{"compound": "boron antimonide", "system": "freestanding sheet, +1% biaxial strain in its plane", "method": "LDA", "ΔE vs. the undeformed cell [meV per atom]": 4.723, "average in-plane stress σ_2D (+ tensile, − compressive) [N/m]": 1.318}
{"compound": "Zn3CdO4", "space_group": "Cm", "system": "+2.25% biaxial strain in the (001) plane, other dimensions held", "method": "SevenNet-l3i5 (machine-learned potential)", "ΔE vs. the undeformed cell [meV per atom]": 10.62, "mean in-plane normal stress in the tension-positive convention [GPa]": 5.383}
{"compound": "CrBiMoSb3", "space_group": "Pm", "system": "-1.2% uniaxial strain along [100]", "method": "PW91", "remark": "doubtful", "ΔE vs. the undeformed cell [meV per atom]": 1.073, "stress along the uniaxial loading direction (positive for tension) [GPa]": -1.085}
{"compound": "2H-WSSe", "system": "+2% biaxial strain in the (0001) plane, other dimensions held", "method": "PET-OMAD-S+D3(BJ) (machine-learned potential)", "ΔE vs. the undeformed cell [meV per atom]": 12.97, "mean in-plane normal stress in the tension-positive convention [GPa]": 5.654}
{"compound": "strontium hafnate", "space_group": "P4/mbm", "system": "-1.5% uniaxial strain along [110]", "method": "CHGNet 0.3.0+D3(BJ) (machine-learned potential)", "ΔE vs. the undeformed cell [meV per atom]": 2.434, "stress along the uniaxial loading direction (positive for tension) [GPa]": -3.749}
{"compound": "BAlSb2", "space_group": "P-4m2", "system": "-1.2% uniaxial strain along [110]", "method": "MACE-MPA-0 (machine-learned potential)", "ΔE vs. the undeformed cell [meV per atom]": 0.452, "stress along the uniaxial loading direction (positive for tension) [GPa]": -0.505}
{"compound": "TaLi7O6", "space_group": "R3", "system": "-1.5% uniaxial strain along [0001], other dimensions held", "method": "MACE-MPA-0 (machine-learned potential)", "ΔE vs. the undeformed cell [meV per atom]": 1.220, "stress along the uniaxial loading direction (positive for tension) [GPa]": -2.750}
{"compound": "NiCoTiSi6", "space_group": "P3m1", "system": "+1% uniaxial strain along [1-100]", "method": "SevenNet-0 (machine-learned potential)", "ΔE vs. the undeformed cell [meV per atom]": 0.384, "stress along the uniaxial loading direction (positive for tension) [GPa]": 0.863}